HSE06 on r2SCAN geometries run on a-InGaZnO4 (low density, 5.24 g/cc), O atom (bonded to 1 In, 1 Ga and 1 Zn; 2.90 Å from the defect) at interstitial H (charge -1; as H on metal; nearest metals Zn at 1.6 Å, Zn at 1.7 Å, In at 3.3 Å, Zn at 3.4 Å and Zn at 3.4 Å) (remark: such values missed their lab check; a learned potential made the glass; usually not the lowest form at this charge) finished: quadrupole coupling C_Q of ¹⁷O = 5.53 MHz